Simulation summary

bare TiN(100), bis(ethylcyclopentadienyl)ruthenium adsorbed on a full inhibitor layer of ethanethiol (bound by EtSH → C2H5S* + ½ H2; 5.0 per nm²), less one molecule per cell,, 1.78 nm² cell | r2SCAN+rVV10 | d_min(H_molecule–Ti_surface): 2.51 Å | height of the precursor's Ru relative to the undisturbed layer's topmost non-H atom: 1.8 Å | adsorbate net charge from Bader analysis: -0.04 e